A15 PtTi$_{3}$ by HSE06 -> wavenumber of the lowest-lying optical phonon at the Brillouin zone centre (negative if imaginary) 118.7 cm-1
BaCdHP (space group P6$_{3}$mc, no. 186), in the unit cell of BaCaPH by r²SCAN -> mean distance to the closest neighbouring atom 2.385 Å, mean first-shell distance at the Cd site 1.902 Å
NZn (space group F-43m, no. 216) by HSE06 -> electronic density of states near the Fermi level (within about 0.4 eV) 0.620 states/eV per atom
AgCdInSe$_{3}$ (space group Cm, no. 8) by r2SCAN+D3(BJ)-ATM -> V/N 28 Å³ per atom
AlHg$_{3}$La (space group I4mm, no. 107), (001) plane strained biaxially by -0.5% by r²SCAN -> (001) out-of-plane strain 0.526 %
C$_{5}$Mo$_{2}$TaW$_{2}$ (space group P3m1, no. 156) by WC -> electronic density of states near the Fermi level (within about 0.2 eV) 0.284 states/eV per atom
Al$_{3}$SiTa$_{2}$ (space group Fmmm, no. 69) by r²SCAN (remark: without LO-TO splitting) -> highest-frequency Γ mode without LO–TO splitting 426 cm-1
BiMoN$_{3}$ (space group Cmcm, no. 63) by HSE06 -> theoretical energy band gap 1.0 eV